Computed values

PBEsol predicts that Se_S in pyrite-type nickel disulphide (space group Pa-3) (1 in 16) has a density of electronic states g(E) within roughly 0.4 eV on either side of the Fermi level of 0.705 states/eV per atom.
r²SCAN gives the (100) surface plane of yttrium iridium silicide YIr₂Si₂ (space group I4/mmm) (10.0 Å film) a vacuum work function of 4.50 eV.
PBEsol gives Mg₂GeSiN₄ (space group Pc) a theoretical E_gap of 3.32 eV.
rev-vdW-DF2 predicts that 3R-niobium(IV) sulfide (space group R3m) has a density of electronic states g(E) within roughly 0.2 eV on either side of the Fermi level of 0.935 states/eV per atom and an average Fermi velocity of 2.260 10⁵ m/s.